Calculated properties

crystal & symmetry & method & hyperbolic bandwidth [eV] & average interband ε₂ between 800 and 2500 nm \\
\hline
La2Ag4InGa3 & #115 & r2SCAN & 0.00 & 31 \\